## RuCo3GeSi3 (No. 146), under uniaxial strain of -0.8% in the [11-20] direction
PBE results
electronic DOS in a window of about ±0.2 eV centered on the Fermi energy: 0.557 states/eV per atom
spin polarization P close to the Fermi level: -52.37 %
largest atomic spin magnetic moment: 0.311 μB
E_strained − E_unstrained: 0.554 meV per atom
longitudinal stress in uniaxial tension (+) or compression (−): -1.962 GPa